* NaAgF₆ (space group R3̄): r²SCAN energy of formation -1.44 eV per atom
* W₂Nb (space group Cmcm): r²SCAN volume 16.5 Å³ per atom
* Na₄AuBr₂Cl (space group P2/m): r²SCAN hole mass (harmonic mean over directions) 0.807 m_e
* GaSc₃InN₅ (space group Imm2): r²SCAN (remark: doubtful) hole mass (harmonic mean over directions) 0.468 m_e
* Pb₂AlTaO₆ (space group Fm3̄m): AM05 volume 11.9 Å³ per atom
* YCo2SiP (space group I4mm): mBEEF density of states within about 0.2 eV of the Fermi level 0.412 states/eV per atom, spin polarisation near the Fermi level 19.74 %, largest spin moment on one atom 0.682 μB
* Sr₂GaSi (space group Amm2): PBEsol volume 28.4 Å³ per atom
* La₂S₂Te (space group Immm): HSE06 calculated band gap 2.75 eV